{"formula": "AlHCp adsorbed on Al/Ru-terminated RuAl(110)", "xc": "rev-vdW-DF2", "remark": "an adsorbate's ring lies on the surface, and has nearly left its metal; some starts fell apart, so it may be short-lived", "d_min(Al–Ru), adsorbate Al to surface Ru [Å]": 2.44, "shortest Al(adsorbate)–Al(surface) bond length [Å]": 2.57, "d_min(C–Ru), adsorbate C to surface Ru [Å]": 2.23, "d_min(H–Ru), adsorbate H to surface Ru [Å]": 1.69, "d_max(C-C) within the adsorbate [Å]": 1.53, "r(Al–C) within the adsorbate [Å]": 2.06}